Simulation summary

When orthorhombic PHF2 in P212121 ((001) biaxial strain, ε = -1.5%) is calculated with rev-vdW-DF2 (remark: doubtful), the directionally averaged hole effective mass (harmonic mean) is 1.435 m_0.
When HfSn3O8 in Pmmm (at 1.5 GPa) is calculated with DFT (r2SCAN), the directionally averaged hole effective mass (harmonic mean) is 0.959 m_0.